When La2O3 (P-3m1) is measured, the band gap is 5.4 eV. At the DFT (PBEsol) level, lanthanum(III) oxide (La2O3) (P6/mmm, hexagonal) (starting from the P321 structure) shows a calculated E_gap of 1.54 eV.
According to TPSS, TiMoN2 (P-6m2) has a calculated E_gap of 0.00 eV.
At the PBE0 level, Ba3Sr3Ge2S2 (P-4m2, tetragonal) shows a calculated E_gap of 0.57 eV.
According to HSE06 hybrid DFT, KFeTe2 (C2/c, monoclinic) has a calculated E_gap of 1.22 eV.